DFT results

With DFT (r2SCAN), we obtain for Y2TaNbN4O2 in Pm, No. 6 a transverse elastic wave velocity in the polycrystal of 3.236 km s⁻¹ and a Debye temperature Θ_D from the average sound velocity of 458.6 K.
Calculations on Ge4N4SO in Cm, No. 8 with SevenNet-0 (machine-learned potential) yield a transverse elastic wave velocity in the polycrystal of 3.257 km s⁻¹ and a Debye temperature Θ_D from the average sound velocity of 435.5 K.
With MACE-MPA-0 (machine-learned potential), we obtain for U2SiGeO8 in I-4 a transverse elastic wave velocity in the polycrystal of 2.796 km s⁻¹ and a Debye temperature Θ_D from the average sound velocity of 409.6 K.
Calculations on SnPbGe10S2Se10 in Cm with PET-OMAD-S (machine-learned potential) yield a transverse elastic wave velocity in the polycrystal of 2.069 km s⁻¹ and a Debye temperature Θ_D from the average sound velocity of 242.4 K.
With PET-OMAD-S (machine-learned potential), we obtain for Ag4Al3GaSe8 (silver aluminum gallium selenide) in P1, No. 1 a transverse elastic wave velocity in the polycrystal of 1.785 km s⁻¹ and a Debye temperature Θ_D from the average sound velocity of 207.2 K.
With DFT-PBEsol, we obtain for MnFe2CoNi2 intermetallic in P4mm, No. 99 a transverse elastic wave velocity in the polycrystal of 3.722 km s⁻¹ and a Debye temperature Θ_D from the average sound velocity of 563.4 K.
Calculations on Ag2In2S3O in Pm, No. 6 with DFT-PBEsol yield a transverse elastic wave velocity in the polycrystal of 2.001 km s⁻¹ and a Debye temperature Θ_D from the average sound velocity of 245.3 K.
With PET-OMAD-S (machine-learned potential), we obtain for La2Cu7AgSi4 (lanthanum copper silver silicide) in Cm, No. 8 a transverse elastic wave velocity in the polycrystal of 2.686 km s⁻¹ and a Debye temperature Θ_D from the average sound velocity of 358.5 K.
With DFT-PBEsol, we obtain for CoNi2Cu5 in R3m a transverse elastic wave velocity in the polycrystal of 2.841 km s⁻¹ and a Debye temperature Θ_D from the average sound velocity of 427.2 K.
Calculations on MgYPd4SnPb in C2/m, No. 12 with SevenNet-0 (machine-learned potential) yield a transverse elastic wave velocity in the polycrystal of 1.278 km s⁻¹ and a Debye temperature Θ_D from the average sound velocity of 161.4 K.
Calculations on Zn2AlGa3Se4S4 in P222, No. 16 with DFT-PBEsol yield a transverse elastic wave velocity in the polycrystal of 2.609 km s⁻¹ and a Debye temperature Θ_D from the average sound velocity of 309.3 K.
With MACE-MPA-0 (machine-learned potential), we obtain for CsKNa2TeSe in Pm, No. 6 a transverse elastic wave velocity in the polycrystal of 1.613 km s⁻¹ and a Debye temperature Θ_D from the average sound velocity of 163.2 K.
Calculations on BaSrNiSbO6 in F-43m with DFT-PBEsol yield a transverse elastic wave velocity in the polycrystal of 3.731 km s⁻¹ and a Debye temperature Θ_D from the average sound velocity of 533.7 K.
Calculations on Hf2NbIr9 in P-3m1 with hybrid DFT (HSE06) yield a transverse elastic wave velocity in the polycrystal of 3.231 km s⁻¹ and a Debye temperature Θ_D from the average sound velocity of 432.4 K.
Calculations on BaPdSeS in P2_1/m, No. 11 with optPBE-vdW yield a transverse elastic wave velocity in the polycrystal of 1.756 km s⁻¹ and a Debye temperature Θ_D from the average sound velocity of 193.7 K.
With MACE-MPA-0 (machine-learned potential), we obtain for Ti12Ir2CuNi intermetallic in Fm-3, No. 202 a transverse elastic wave velocity in the polycrystal of 2.275 km s⁻¹ and a Debye temperature Θ_D from the average sound velocity of 308.0 K.
With SevenNet-0 (machine-learned potential), we obtain for Ba3MgCd3Au4 intermetallic in Cm, No. 8 a transverse elastic wave velocity in the polycrystal of 1.151 km s⁻¹ and a Debye temperature Θ_D from the average sound velocity of 126.7 K.
With DFT-PBEsol, we obtain for Mg2V2O7 (magnesium vanadium oxide) in C2/m, No. 12 a transverse elastic wave velocity in the polycrystal of 3.626 km s⁻¹ and a Debye temperature Θ_D from the average sound velocity of 528.0 K.
With MACE-MPA-0 (machine-learned potential), we obtain for Ge2SeO3 in P21 a transverse elastic wave velocity in the polycrystal of 2.159 km s⁻¹ and a Debye temperature Θ_D from the average sound velocity of 266.7 K.
Calculations on La2AlGaO6 (lanthanum aluminum gallium oxide) in P2_1/c, No. 14 with MACE-MPA-0 (machine-learned potential) yield a transverse elastic wave velocity in the polycrystal of 3.686 km s⁻¹ and a Debye temperature Θ_D from the average sound velocity of 538.7 K.
With PET-OMat-S (machine-learned potential), we obtain for U3Fe2PtGa3 intermetallic in P-6, No. 174 a transverse elastic wave velocity in the polycrystal of 1.744 km s⁻¹ and a Debye temperature Θ_D from the average sound velocity of 225.3 K.
Calculations on RuCo4Al2Si3 in Amm2 with PET-OMat-S (machine-learned potential) yield a transverse elastic wave velocity in the polycrystal of 3.281 km s⁻¹ and a Debye temperature Θ_D from the average sound velocity of 486.2 K.
With SevenNet-0 (machine-learned potential), we obtain for LuScAg4O8 (lutetium scandium silver oxide) in I-4, No. 82 a transverse elastic wave velocity in the polycrystal of 2.353 km s⁻¹ and a Debye temperature Θ_D from the average sound velocity of 344.2 K.
With SevenNet-0 (machine-learned potential), we obtain for Y2Mn3FeGe4 in C222 a transverse elastic wave velocity in the polycrystal of 2.045 km s⁻¹ and a Debye temperature Θ_D from the average sound velocity of 267.6 K.
With PET-OMAD-S (machine-learned potential), we obtain for MoRu3Ge4 (molybdenum ruthenium germanide) in R3, No. 146 a transverse elastic wave velocity in the polycrystal of 2.949 km s⁻¹ and a Debye temperature Θ_D from the average sound velocity of 403.5 K.
With MACE-MPA-0 (machine-learned potential), we obtain for Cs2Rb2K4PdPt3Te8 in P1, No. 1 a transverse elastic wave velocity in the polycrystal of 1.153 km s⁻¹ and a Debye temperature Θ_D from the average sound velocity of 116.6 K.
Calculations on Pd3Pt3CoAl2 intermetallic in Cm, No. 8 with PET-OMat-S (machine-learned potential) yield a transverse elastic wave velocity in the polycrystal of 2.053 km s⁻¹ and a Debye temperature Θ_D from the average sound velocity of 282.0 K.
Calculations on CdHgZn6Te3Se5 in Cm with MACE-MPA-0 (machine-learned potential) yield a transverse elastic wave velocity in the polycrystal of 1.831 km s⁻¹ and a Debye temperature Θ_D from the average sound velocity of 202.1 K.
Calculations on Mg6Te5Se in C2/m, No. 12 with PET-OMat-S (machine-learned potential) yield a transverse elastic wave velocity in the polycrystal of 2.647 km s⁻¹ and a Debye temperature Θ_D from the average sound velocity of 295.7 K.
With DFT-PBEsol, we obtain for La4Co2PdAuC2 in I4/mmm, No. 139 a transverse elastic wave velocity in the polycrystal of 2.158 km s⁻¹ and a Debye temperature Θ_D from the average sound velocity of 265.8 K.
With PET-OMat-S (machine-learned potential), we obtain for Li2AlGaTeSe3 in P1, No. 1 a transverse elastic wave velocity in the polycrystal of 2.103 km s⁻¹ and a Debye temperature Θ_D from the average sound velocity of 237.2 K.
Calculations on MnRuIn2Sn2 intermetallic in P42_12, No. 90 with MACE-MPA-0 (machine-learned potential) yield a transverse elastic wave velocity in the polycrystal of 2.096 km s⁻¹ and a Debye temperature Θ_D from the average sound velocity of 255.0 K.